DFT results

We ran HSEsol on Ca2ClFAt2 (space group P-4m2) and found that its calculated E_gap is 3.9 eV.
When tetragonal HfZrSn2As2 (space group P4mm, no. 99) is calculated with HSE06, the calculated E_gap is 0.0 eV.
We ran HSE06 on monoclinic HfSnS2Se2 (space group C2/m, no. 12) and found that its calculated E_gap is 0.5 eV.
When tetragonal TaFeNiGa (space group I-4m2, no. 119) is calculated with HSE06, the calculated E_gap is 0.0 eV.
When rhombohedral In3Al2PAs4 (space group R3m, no. 160) is calculated with DD-r2SCANH, the calculated E_gap is 1.4 eV.
We ran HSE06 on monoclinic CaC2N2S2 (space group C2/c, no. 15) and found that its calculated E_gap is 4.6 eV.
We ran HSE06 on hexagonal FeGa (space group P6/mmm, no. 191) and found that its calculated E_gap is 0.0 eV.
When orthorhombic Sc2SnO5 (space group Cmc21, no. 36) is calculated with HSE12, the calculated E_gap is 3.9 eV.
We ran HSE06 on trigonal Al2B4As3Sb3 (space group P3m1, no. 156) and found that its calculated E_gap is 1.1 eV.
We ran evGW0@PBEsol on Cs3SbTe3 (space group R3m) and found that its calculated E_gap is 2.4 eV.
When tetragonal CsSrH2F (space group P4/mmm, no. 123) (+3% (001) biaxial strain) is calculated with r2SCAN+D3(BJ), the calculated E_gap is 3.2 eV.
We ran GGA-PBEsol on cubic Mg2Si (magnesium silicide) (space group Fm-3m, no. 225) (-1% (001) biaxial strain) (remark: doubtful: the gap is so narrow that the bands may be crossed or inverted) and found that its calculated E_gap is 0.0 eV. As measured, unstrained Mg2Si (antifluorite, Fm-3m) has a band gap of 0.77 eV (0 K).
We ran WC on monoclinic In6Bi3Te2Se (space group C2/m, no. 12) and found that its calculated E_gap is 0.0 eV.
When GeSiC2 (space group P-4m2) (-1.2% biaxial strain in the (001) plane) is calculated with WC, the calculated E_gap is 1.3 eV.
We ran DSH on rhombohedral GaAlB2N4 (space group R3m, no. 160) (+1% (0001) biaxial strain) and found that its calculated E_gap is 4.9 eV.
When monoclinic Cd2ZnO3 (space group Cc, no. 9) (pressure: 5 GPa) is calculated with HSE06, the calculated E_gap is 1.3 eV.